DFT results

When Ta₂Sr₂O₇ [No. 63] is calculated with a search for surface states (r2SCAN), the theoretical energy depth to which empty surface states extend into the bandgap is 0.00 eV, the theoretical extent of occupied surface states into the band gap is 0.12 eV and the theoretical energy range of the band gap covered by surface states is 0.12 eV.